Calculated properties

Rb2Li2ThO4 (C2/m) / rMS-RPBEl (remark: doubtful) / hole conductivity effective mass (directional harmonic mean) 3.286 m_e
Ba2Sr4ZrO8 (I4/mmm) / DFT-HSE06 / computed energy band gap 4.42 eV
Cd2Hg2SeTe3 (P3m1) / DFT-PBEsol / atomic volume 32.9 A^3/atom
IrPt3Rh4 (R-3m), under 1.5 GPa / HSE03 / computed energy band gap 0.00 eV